DFT results

1. Fe5Co3B8 (space group Cm): PBEsol average distance from Fe to its 7 nearest neighbors 2.111 angstrom, average distance from Co to its 7 nearest neighbors 2.101 angstrom